Computed values

When a neutral Ag vacancy (site 5 of 7) in AuAg14Bi in Amm2 (32-atom cell, from the pure elements) is calculated with r2SCAN+SOC (remark: doubtful: it includes the strain energy of another functional's geometry), the E_form is 0.90 eV.
When a neutral silicon-site vacancy (V_Si) in Co6BSi2 in P-62m, #189 (27 atoms/cell) is calculated with r²SCAN, the mean outward NN displacement Δr around the defect is -0.048 Å and the largest displacement of a host atom is 0.138 Å.